Formula	Space group	Case	Functional	Remark	Result
MgIn₂O₄ (magnesium indium oxide)	P4₁22, tetragonal	conduction electrons	HSE06 + SOC	-	Seebeck coefficient at 600 K (doping 1e+18 per cm³) -413 μV/K; Seebeck coefficient at 600 K (doping 1e+19 per cm³) -222 μV/K; Seebeck coefficient at 600 K (doping 1e+20 per cm³) -75 μV/K
CuHg₂AlSe₄ (copper mercury aluminum selenide)	I-4, tetragonal	valence-band holes	r2SCAN + SOC	The undoped crystal's own electrons and holes change the coefficient by 10 μV/K or more up to 10¹⁸ per cm³ at 300 K, up to 10¹⁹ at 600 K and up to 10²⁰ at 900 K, and the second set's often at heavier doping and lower temperature too. Those values, of which some even have their sign reversed, hang on the gap, and on giving electrons and holes the same relaxation time. r2SCAN usually makes a gap too narrow. HSE06 gives these bands a gap of 0.82 eV	Seebeck coefficient at 600 K (doping 1e+18 per cm³) -98 μV/K; Seebeck coefficient at 600 K (doping 1e+19 per cm³) 153 μV/K; Seebeck coefficient at 600 K (doping 1e+20 per cm³) 289 μV/K; Seebeck coefficient at 600 K (doping 1e+21 per cm³) 135 μV/K
Ti3O5(SeO3)	P1	electrons	r2SCAN + SOC	-	Seebeck coefficient at 600 K (doping 1e+18 per cm³) -709 μV/K; Seebeck coefficient at 600 K (doping 1e+19 per cm³) -511 μV/K; Seebeck coefficient at 600 K (doping 1e+20 per cm³) -316 μV/K; Seebeck coefficient at 600 K (doping 1e+21 per cm³) -141 μV/K
Ba₂LuTaO₆ (barium lutetium tantalum oxide)	Fm-3m, cubic	conduction electrons	r2SCAN + SOC	-	Seebeck coefficient at 600 K (doping 1e+18 per cm³) -662 μV/K; Seebeck coefficient at 600 K (doping 1e+19 per cm³) -464 μV/K; Seebeck coefficient at 600 K (doping 1e+20 per cm³) -275 μV/K; Seebeck coefficient at 600 K (doping 1e+21 per cm³) -122 μV/K
Al₂Ge₂O₇	P2₁/c, monoclinic	conduction electrons	r2SCAN + SOC	-	Seebeck coefficient at 600 K (doping 1e+18 per cm³) -465 μV/K; Seebeck coefficient at 600 K (doping 1e+19 per cm³) -270 μV/K; Seebeck coefficient at 600 K (doping 1e+20 per cm³) -104 μV/K
Ba₅Sb₂O₂	P4/mmm, tetragonal	valence-band holes	r2SCAN + SOC	The undoped crystal's own electrons and holes change the coefficient by 10 μV/K or more up to 10¹⁸ per cm³ at 600 K and up to 10¹⁹ at 900 K, and the second set's often at heavier doping and lower temperature too. Those values hang on the gap, and on giving electrons and holes the same relaxation time. r2SCAN usually makes a gap too narrow. HSE06 gives these bands a gap of 0.68 eV	Seebeck coefficient at 600 K (doping 1e+18 per cm³) 419 μV/K; Seebeck coefficient at 600 K (doping 1e+19 per cm³) 268 μV/K; Seebeck coefficient at 600 K (doping 1e+20 per cm³) 128 μV/K; Seebeck coefficient at 600 K (doping 1e+21 per cm³) 46 μV/K
Ca₃AsBr₃	Pm-3m, cubic	conduction electrons	HSE06 + SOC	-	Seebeck coefficient at 600 K (doping 1e+18 per cm³) -605 μV/K; Seebeck coefficient at 600 K (doping 1e+19 per cm³) -407 μV/K; Seebeck coefficient at 600 K (doping 1e+20 per cm³) -217 μV/K; Seebeck coefficient at 600 K (doping 1e+21 per cm³) -75 μV/K
AgSCN	C2/c	holes	r2SCAN + SOC	-	Seebeck coefficient at 600 K (doping 1e+18 per cm³) 662 μV/K; Seebeck coefficient at 600 K (doping 1e+19 per cm³) 464 μV/K; Seebeck coefficient at 600 K (doping 1e+20 per cm³) 269 μV/K; Seebeck coefficient at 600 K (doping 1e+21 per cm³) 101 μV/K
ZrGeTe₃Se	Cmc2₁, orthorhombic	valence-band holes	r2SCAN + SOC	The undoped crystal's own electrons and holes change the coefficient by 10 μV/K or more up to 10¹⁸ per cm³ at 600 K and up to 10¹⁹ at 900 K, and the second set's often at heavier doping and lower temperature too. Those values hang on the gap, and on giving electrons and holes the same relaxation time. r2SCAN usually makes a gap too narrow. HSE06 gives these bands a gap of 0.84 eV	Seebeck coefficient at 600 K (doping 1e+18 per cm³) 446 μV/K; Seebeck coefficient at 600 K (doping 1e+19 per cm³) 336 μV/K; Seebeck coefficient at 600 K (doping 1e+20 per cm³) 168 μV/K; Seebeck coefficient at 600 K (doping 1e+21 per cm³) 65 μV/K
HfAuIn	F-43m	holes	HSE06 + SOC	-	Seebeck coefficient at 600 K (doping 1e+18 per cm³) 29 μV/K; Seebeck coefficient at 600 K (doping 1e+19 per cm³) 432 μV/K; Seebeck coefficient at 600 K (doping 1e+20 per cm³) 261 μV/K; Seebeck coefficient at 600 K (doping 1e+21 per cm³) 94 μV/K
Na₂PtS₂ (sodium platinum sulfide)	Cmc2₁, orthorhombic	conduction electrons	HSE06 + SOC	-	Seebeck coefficient at 600 K (doping 1e+18 per cm³) -669 μV/K; Seebeck coefficient at 600 K (doping 1e+19 per cm³) -471 μV/K; Seebeck coefficient at 600 K (doping 1e+20 per cm³) -276 μV/K; Seebeck coefficient at 600 K (doping 1e+21 per cm³) -112 μV/K
BaLaAuTe3	Cmcm	holes	r2SCAN + SOC	The undoped crystal's own electrons and holes change the coefficient by 10 μV/K or more up to 10¹⁸ per cm³ at 900 K, and the second set's often at heavier doping and lower temperature too. Those values hang on the gap, and on giving electrons and holes the same relaxation time. r2SCAN usually makes a gap too narrow. HSE06 gives these bands a gap of 1.17 eV	Seebeck coefficient at 600 K (doping 1e+18 per cm³) 519 μV/K; Seebeck coefficient at 600 K (doping 1e+19 per cm³) 326 μV/K; Seebeck coefficient at 600 K (doping 1e+20 per cm³) 165 μV/K; Seebeck coefficient at 600 K (doping 1e+21 per cm³) 52 μV/K
Rb₃TaO₈	I-42m, tetragonal	conduction electrons	r2SCAN + SOC	-	Seebeck coefficient at 600 K (doping 1e+18 per cm³) -709 μV/K; Seebeck coefficient at 600 K (doping 1e+19 per cm³) -511 μV/K; Seebeck coefficient at 600 K (doping 1e+20 per cm³) -315 μV/K; Seebeck coefficient at 600 K (doping 1e+21 per cm³) -137 μV/K
κ-AlF₃	-	conduction electrons	r2SCAN + SOC	-	Seebeck coefficient at 600 K (doping 1e+18 per cm³) -509 μV/K; Seebeck coefficient at 600 K (doping 1e+19 per cm³) -313 μV/K; Seebeck coefficient at 600 K (doping 1e+20 per cm³) -138 μV/K
ordered Mg₀.₅Cd₀.₅Te	I-42d, tetragonal	valence-band holes	r2SCAN + SOC	-	Seebeck coefficient at 600 K (doping 1e+18 per cm³) 609 μV/K; Seebeck coefficient at 600 K (doping 1e+19 per cm³) 411 μV/K; Seebeck coefficient at 600 K (doping 1e+20 per cm³) 222 μV/K; Seebeck coefficient at 600 K (doping 1e+21 per cm³) 83 μV/K
Ga₃Ca₃SbSi₂O₁₄	P321, trigonal	conduction electrons	r2SCAN + SOC	-	Seebeck coefficient at 600 K (doping 1e+18 per cm³) -485 μV/K; Seebeck coefficient at 600 K (doping 1e+19 per cm³) -289 μV/K; Seebeck coefficient at 600 K (doping 1e+20 per cm³) -118 μV/K
CsSn2Cl5	I4/mcm	electrons	r2SCAN + SOC	-	Seebeck coefficient at 600 K (doping 1e+18 per cm³) -610 μV/K; Seebeck coefficient at 600 K (doping 1e+19 per cm³) -412 μV/K; Seebeck coefficient at 600 K (doping 1e+20 per cm³) -227 μV/K; Seebeck coefficient at 600 K (doping 1e+21 per cm³) -114 μV/K
MgAl₁₀O₁₆ (magnesium aluminum oxide)	R3m, rhombohedral	valence-band holes	HSE06 + SOC	-	Seebeck coefficient at 600 K (doping 1e+18 per cm³) 782 μV/K; Seebeck coefficient at 600 K (doping 1e+19 per cm³) 583 μV/K; Seebeck coefficient at 600 K (doping 1e+20 per cm³) 384 μV/K; Seebeck coefficient at 600 K (doping 1e+21 per cm³) 183 μV/K
SrGa₂As₂ (strontium gallium arsenide)	P2/m, monoclinic	valence-band holes	r2SCAN + SOC	The undoped crystal's own electrons and holes change the coefficient by 10 μV/K or more up to 10¹⁹ per cm³ at 900 K, and the second set's often at heavier doping and lower temperature too. Those values hang on the gap, and on giving electrons and holes the same relaxation time. r2SCAN usually makes a gap too narrow. HSE06 gives these bands a gap of 0.83 eV	Seebeck coefficient at 600 K (doping 1e+18 per cm³) 494 μV/K; Seebeck coefficient at 600 K (doping 1e+19 per cm³) 307 μV/K; Seebeck coefficient at 600 K (doping 1e+20 per cm³) 126 μV/K
CuCdGaS₃ (copper cadmium gallium sulfide)	Cm, monoclinic	conduction electrons	r2SCAN + SOC	The undoped crystal's own electrons and holes change the coefficient by 10 μV/K or more up to 10¹⁸ per cm³ at 900 K, and the second set's often at heavier doping and lower temperature too. Those values hang on the gap, and on giving electrons and holes the same relaxation time. r2SCAN usually makes a gap too narrow. HSE06 gives these bands a gap of 1.42 eV	Seebeck coefficient at 600 K (doping 1e+18 per cm³) -339 μV/K; Seebeck coefficient at 600 K (doping 1e+19 per cm³) -166 μV/K; Seebeck coefficient at 600 K (doping 1e+20 per cm³) -56 μV/K
PdCaBN	P4/nmm, tetragonal	conduction electrons	r2SCAN + SOC	The undoped crystal's own electrons and holes change the coefficient by 10 μV/K or more up to 10²⁰ per cm³ at 300 K, up to 10²¹ at 600 K and up to 10²¹ at 900 K, and the second set's often at heavier doping and lower temperature too. Those values hang on the overlap, and on giving electrons and holes the same relaxation time. r2SCAN can close a real gap. HSE06 gives these bands no gap	Seebeck coefficient at 600 K (doping 1e+18 per cm³) -8 μV/K; Seebeck coefficient at 600 K (doping 1e+19 per cm³) -9 μV/K; Seebeck coefficient at 600 K (doping 1e+20 per cm³) -18 μV/K; Seebeck coefficient at 600 K (doping 1e+21 per cm³) -64 μV/K
AlSr₂O₃F	P4/nmm, tetragonal	valence-band holes	HSE06 + SOC	-	Seebeck coefficient at 600 K (doping 1e+18 per cm³) 652 μV/K; Seebeck coefficient at 600 K (doping 1e+19 per cm³) 453 μV/K; Seebeck coefficient at 600 K (doping 1e+20 per cm³) 255 μV/K; Seebeck coefficient at 600 K (doping 1e+21 per cm³) 73 μV/K
Cu2O	Pn-3m	electrons	r2SCAN + SOC	The undoped crystal's own electrons and holes change the coefficient by 10 μV/K or more up to 10¹⁹ per cm³ at 900 K, and the second set's often at heavier doping and lower temperature too. Those values hang on the gap, and on giving electrons and holes the same relaxation time. r2SCAN usually makes a gap too narrow. HSE06 gives these bands a gap of 1.92 eV	Seebeck coefficient at 600 K (doping 1e+18 per cm³) -566 μV/K; Seebeck coefficient at 600 K (doping 1e+19 per cm³) -378 μV/K; Seebeck coefficient at 600 K (doping 1e+20 per cm³) -190 μV/K; Seebeck coefficient at 600 K (doping 1e+21 per cm³) -56 μV/K
SrCaHf₂O₆ (strontium calcium hafnium oxide)	Imm2, orthorhombic	conduction electrons	HSE06 + SOC	-	Seebeck coefficient at 600 K (doping 1e+18 per cm³) -545 μV/K; Seebeck coefficient at 600 K (doping 1e+19 per cm³) -348 μV/K; Seebeck coefficient at 600 K (doping 1e+20 per cm³) -166 μV/K; Seebeck coefficient at 600 K (doping 1e+21 per cm³) -64 μV/K